Computed values

compound	space group	system	functional	remark	result
La4Si4I3	C2/m	r2SCAN structure, axes b < c < a	LAK + Boltzmann transport with a constant relaxation time	the same calculation in r2SCAN missed its lab check on Hall coefficients for a constant mean free path; without dispersion, so weakly bound layers or chains may lie too far apart; may not be converged; so anisotropic that a polycrystal's value can lie far from the mean; numerically unsure, as it hardly conducts in one direction	directional mean of the ordinary Hall coefficient for ω_cτ ≪ 1 at 295 K (R_H < 0 for electrons) -1.25 ×10⁻¹⁰ m³/C
isolated system of one neutral aluminum atom and one neutral germanium atom	-	lowest electronic state found, the interaction energy over the bare nuclei's repulsion	scalar-relativistic r²SCAN	not checked against measurements	φ(r = 1.8 Å) 0.000224; φ(r = 2 Å) -0.000440; φ(r = 2.2 Å) -0.000861
t-Hf₀.₅Zr₀.₅O₂:Ga (P42/nmc) with 12.5% Ga on the cation sublattice and 3.12% charge-compensating V_O on the O sublattice	-	clamped to the polar phase's (111) plane at 0% biaxial strain, in its own lowest orientation, one quasi-random Hf14Zr14Ga4O62 cell	r²SCAN+rVV10	the tetragonal cell is distorted, and is tetragonal only on average	density (ρ) 7.911 g/cc; effective polar vibrational mode frequency 254 cm^-1
bare W(110)	-	reaction SiMe2(C2H4CF3)(NMe2) → SiC6H13NF3* + CH3* (SiMe2(C2H4CF3)(NMe2) = (dimethylamino)dimethyl(3,3,3-trifluoropropyl)silane), 1.13 nm² cell	optB88-vdW//r²SCAN+rVV10	r2SCAN+rVV10 missed its lab check on barriers	ΔE‡ (from the adsorbed state) 1.04 eV; ΔE‡ relative to the separated reactants -0.26 eV
reduced-density amorphous InGaZnO₄ (ρ = 5.24 g cm⁻³)	-	Zn atom (bonded to 3 O and 1 H; to 4 O without the defect; 1.71 Å from the defect) at an O vacancy holding two H (charge 0; as two H on metals; the missing O was bonded to 2 Ga and 1 Zn; nearest metals Zn at 1.7 Å, Ga at 2.0 Å, Ga at 2.7 Å, Zn at 2.8 Å and Zn at 3.5 Å)	r2SCAN	such values missed their lab check; a learned potential made the glass; includes a lasting rearrangement of the glass; the sign means little, as η is near 1	electric quadrupole interaction constant C_Q(⁶⁷Zn) -13.2 MHz; EFG asymmetry parameter η 1
Br/Cu(100) with 7.9 Br atoms nm⁻² adsorbed on the originally clean surface	-	removal of one surface atom as CuBr(g), 1.01 nm² cell	RPBE//r²SCAN+rVV10	not checked against measurements; an upper bound	minimum removal energy over the sites sampled, any ligands coming from the surface 1.73 eV
reaction Ti(N(CH3)2)2Cl2* → Ti(CH3NCH2)(N(CH3)2)Cl2* + H* on Si-terminated C54-TiSi2(111)	-	-	harmonic transition-state theory on RPBE//rev-vdW-DF2	the barrier may be too low, as DFT didn't follow the whole path; the reactant is unbound in this method, so this means little	log10 k_fwd (s⁻¹) at 200 °C 0.3; log10 k_fwd (s⁻¹) at 300 °C 2.5; log10 k_fwd (s⁻¹) at 400 °C 4.1
Pca2₁ HfO₂	-	(001) film at +2% biaxial strain, uniform polarization reversal with the polar and spacer layers swapping roles	r²SCAN+rVV10	not checked against measurements	spontaneous polarisation along c, taken as half the switched charge 46.4 μC cm⁻²
dissociative attachment process e + BCl(OH₂) → Cl⁻ + B(OH₂) in the gas phase	-	-	B2GP-PLYP-D3(BJ)//ωB97X-D3(BJ)	not checked against measurements	thermochemical threshold at 0 K 1.57 eV
layered hexagonal (held flat) GaN with Mg on 12.5% of the cation sites and compensating vacancies on 4.17% of the N sites	-	stress-free, one quasi-random Ga42Mg6N46 cell	LDA	not checked against measurements	lattice constant a 3.328 Å; c-axis lattice parameter 4.561 Å
H-covered Ru(0001) (θ = 1 ML, fcc sites)	-	surface Ru atom (bonded to 3 H and 9 Ru, and to Si of the adsorbate; 0.3 Å above the adsorbate-free surface's top heavy atom) beside reacted SiI4 (split into I3Si (on Ru) and I (on Ru)), coverage 0.99 per nm²	PBEsol ΔSCF on r²SCAN+rVV10 geometries	its lab check passed, but had no case like this; other products may be lower	Ru 3d5/2 BE (vs. E_F, one-point calibration to experiment) 279.84 eV; Ru 3d5/2 binding energy shift relative to the substrate peak -0.15 eV
hydroxylated α-Al2O3(0001), with 15.3 bridging OH per nm²	-	ordered monolayer of the silanetriol C2H8O3Si (O-H* + R-Si(OH)3 → O-Si(OH)2R* + H2O, R = ethyl), 5.11 molecules per nm², 1 per cell	rev-vdW-DF2	this kind of calculation missed its lab check; such changes were mostly too negative; the silanes aren't cross-linked	ΔΦ (vacuum level shift, no band bending) 0.98 eV
interstitially incorporated K in amorphous Ga₂O₃	-	charge +1, Fermi level at mid-gap, mean over cells' lowest sites	DD-PBE0 on r²SCAN geometries	not checked against measurements; a learned potential made the glass	dissolution energy with respect to a free K atom -3.96 eV
zinc-blende GaAs	F-43m	Sb on Ga's site, charge 0, atom: Sb with 4 As at 2.69 to 2.74 Å, part of the defect	PBEsol ΔSCF on r²SCAN geometries	such values missed their lab check, which had only other elements; one k-point can split like atoms by about 0.3 eV; less sure, as charge may have moved towards the hole	Sb 3d binding energy minus that of antimony substituting for gallium in charge state +2 -1.47 eV
MoOBr₄ adsorbed on the Si-terminated (10-11) surface of hexagonal MoSi₂	-	-	RPBE//rev-vdW-DF2	the same calculation in rev-vdW-DF2 missed its lab check on binding energies; the surface itself rearranges	ΔG_ads (harmonic approximation, 200 °C, 10 Pa) -0.03 eV; ΔG_ads (harmonic approximation, 300 °C, 10 Pa) 0.26 eV; ΔG_ads (harmonic approximation, 400 °C, 10 Pa) 0.55 eV
a free-standing (101) film of 6 cation layers cut from tetragonal (P42/nmc) HfO2	-	indexed on a 3.6 × 3.6 × 5.2 Å cell, bare, doped with 2 Dy for Hf and 1 O vacancy per 45 Å² cell, dopants in the outermost cation layer	r²SCAN+rVV10	not checked against measurements; the doped film is only metastable	average ECN of Dy 6.45; average Dy–ligand distance in the first coordination shell 2.334 Å; average q_Bader(Dy) 2.15 e; minimum distance between dysprosium atoms 3.49 Å; shortest Dy–V_O distance 4.05 Å; change in bond vectors far from the dopant atoms (mean) 0.02 Å